Simulation summary

[LAK] BC8 Si, applied [001]–[110] shear of +5.4%: elastic strain energy = 13.14 meV per atom, shear stress τ = 4.174 GPa
[AM05] calcium tin oxide Ca2SnO4 (Pbam), (001) in-plane biaxial strain of +3%: elastic strain energy = 17.26 meV per atom, mean in-plane normal stress in the tension-positive convention = 6.665 GPa
[PET-MAD-S 1.6 (machine-learned potential)] zinc tin phosphide ZnSnP2 (P-4m2), (001) in-plane biaxial strain of +0.8%: elastic strain energy = 0.901 meV per atom, mean in-plane normal stress in the tension-positive convention = 0.790 GPa
[r²SCAN+D3(BJ)] HfSeH2 (R-3m), -3% biaxial strain in the (0001) plane: elastic strain energy = 19.70 meV per atom, mean in-plane normal stress in the tension-positive convention = -8.768 GPa
[MACE-MPA-0 (machine-learned potential)] cobalt zinc germanide Co2Zn2Ge (P-3m1), uniaxially strained by -1.6% along [11-20]: elastic strain energy = 1.497 meV per atom, σ_uniaxial (tensile > 0) = -2.130 GPa
[DFT (PBEsol)] B1 MgSe, uniaxially strained by -3% along [111]: elastic strain energy = 6.150 meV per atom, σ_uniaxial (tensile > 0) = -3.182 GPa
[PET-OMat-S (machine-learned potential)] half-Heusler MnCoTe, uniaxially strained by +1.5% along [111]: elastic strain energy = 1.369 meV per atom, σ_uniaxial (tensile > 0) = 1.783 GPa
[SevenNet-0 (machine-learned potential)] Fe2BiSbO8 (Immm), +2.4% uniaxial strain along [100]: elastic strain energy = 4.154 meV per atom, σ_uniaxial (tensile > 0) = 4.565 GPa
[DFT (r2SCAN)] BeAl2Te3Se (P1), uniaxially strained by -1.5% along [100]: elastic strain energy = 0.839 meV per atom, σ_uniaxial (tensile > 0) = -0.642 GPa
[DFT (r2SCAN)] AcScTeO6 (P312), uniaxially strained by +2% along [0001]: elastic strain energy = 2.103 meV per atom, σ_uniaxial (tensile > 0) = 2.316 GPa
[DFT (LDA)] Na2LiInBr2Cl4 (P1), uniaxially strained by +1.6% along [100]: elastic strain energy = 0.627 meV per atom, σ_uniaxial (tensile > 0) = 0.511 GPa
[MACE-MPA-0 (machine-learned potential)] strontium zinc oxide Sr2ZnO3 (Pnma), (100) biaxial strain, ε∥ = +2%, ε⊥ = 0: elastic strain energy = 6.225 meV per atom, mean in-plane normal stress in the tension-positive convention = 3.071 GPa
[rVV10] HgO (P3221), +1.6% uniaxial strain along [0001]: elastic strain energy = 0.651 meV per atom, σ_uniaxial (tensile > 0) = 0.774 GPa
[DFT (LDA)] CsRbCd2P2 (P4mm), +1.6% biaxial strain in the (001) plane, other dimensions held: elastic strain energy = 3.232 meV per atom, mean in-plane normal stress in the tension-positive convention = 1.302 GPa
[vdW-DF3-opt2] InAl5N4As2 (R3), (0001) biaxial strain, ε∥ = +2.4%, ε⊥ = 0: elastic strain energy = 14.85 meV per atom, mean in-plane normal stress in the tension-positive convention = 5.940 GPa
[MACE-MPA-0 (machine-learned potential)] CdZn2STe2 (I-4m2), under uniaxial strain of +3% in the [001] direction, other dimensions fixed: elastic strain energy = 4.861 meV per atom, σ_uniaxial (tensile > 0) = 1.809 GPa
[DFT (LDA)] Cu2InGaS4 (I-4), +1.5% uniaxial strain along [110]: elastic strain energy = 1.226 meV per atom, σ_uniaxial (tensile > 0) = 1.375 GPa
[rigid-ion Morse (force field)] magnesium zinc oxide Mg3ZnO4 (R-3m), uniaxially strained by +1.6% along [1-100]: elastic strain energy = 1.909 meV per atom, σ_uniaxial (tensile > 0) = 4.038 GPa
[SevenNet-0 (machine-learned potential)] niobium chromium nitride NbCrN (P4/nmm), applied [100]–[001] shear of +4.5%: elastic strain energy = 3.394 meV per atom, shear stress τ = 2.243 GPa
[MACE-MPA-0 (machine-learned potential)] Ta-Mn-Ru compound TaMn4Ru (F-43m), (111) in-plane biaxial strain of +2%: elastic strain energy = 7.800 meV per atom, mean in-plane normal stress in the tension-positive convention = 5.429 GPa
[DFT (r2SCAN)] MgSnP2O8 (C2/m), (100) in-plane biaxial strain of -0.5%: elastic strain energy = 0.409 meV per atom, mean in-plane normal stress in the tension-positive convention = -1.160 GPa
[PET-OMAD-S (machine-learned potential)] RbCsMgBrCl3 (I4mm), (001) in-plane biaxial strain of +3%: elastic strain energy = 7.042 meV per atom, mean in-plane normal stress in the tension-positive convention = 1.145 GPa
[SCAN+rVV10] AlBN2 (P-4m2), uniaxially strained by -4.5% along [100]: elastic strain energy = 31.64 meV per atom, σ_uniaxial (tensile > 0) = -29.12 GPa
[DFT (r2SCAN)] lanthanum lutetium yttrium oxide LaLuY2O6 (Pm), uniaxially strained by +1% along [100]: elastic strain energy = 0.533 meV per atom, σ_uniaxial (tensile > 0) = 1.221 GPa
[PET-OMAD-S (machine-learned potential)] magnesium zinc indium oxide MgZnIn4O8 (F-43m), uniaxially strained by -1.5% along [111]: elastic strain energy = 1.609 meV per atom, σ_uniaxial (tensile > 0) = -2.703 GPa
[vdW-DF2] barium tin oxide BaSn2O3 (C2/c), applied [001]–[010] shear of +0.75%: elastic strain energy = 0.067 meV per atom, shear stress τ = 0.120 GPa
[SevenNet-0 (machine-learned potential)] strontium lead tin oxide SrPbSn2O6 (R3), under uniaxial strain of +1.6% in the [0001] direction, other dimensions fixed: elastic strain energy = 1.066 meV per atom, σ_uniaxial (tensile > 0) = 1.317 GPa
[MACE-MPA-0 (machine-learned potential)] tetragonal CaWO4, uniaxially strained by -2% along [001]: elastic strain energy = 1.478 meV per atom, σ_uniaxial (tensile > 0) = -1.744 GPa
[MEAM (force field)] Rh (P63/mmc), (0001) in-plane biaxial strain of -2%: elastic strain energy = 22.39 meV per atom, mean in-plane normal stress in the tension-positive convention = -13.74 GPa
[PET-MAD-S 1.6 (machine-learned potential)] cubic perovskite BaMoO3 (Pm-3m), (001) in-plane biaxial strain of +3.6%: elastic strain energy = 30.93 meV per atom, mean in-plane normal stress in the tension-positive convention = 9.832 GPa
[MACE-MPA-0 (machine-learned potential)] Hf-V-Rh compound HfV2Rh9 (P-3m1), (0001) in-plane biaxial strain of +0.8%: elastic strain energy = 2.821 meV per atom, mean in-plane normal stress in the tension-positive convention = 3.837 GPa
[PET-MAD-S 1.6 (machine-learned potential)] Ba2Zn2AsSbF2 (P4mm), uniaxially strained by -1.5% along [100]: elastic strain energy = 1.281 meV per atom, σ_uniaxial (tensile > 0) = -1.206 GPa